Cs2CeCl6 (Fm-3m) by r²SCAN+U → volumetric mass density 3.35 g/cm3, decomposition energy ΔE_d (compound minus competing phases) 5 meV per atom
CoBeSi (#63) by r²SCAN → volumetric mass density 5.42 g/cm3, cohesive energy 4.69 eV atom⁻¹, D(E_F) 0.39 per eV per atom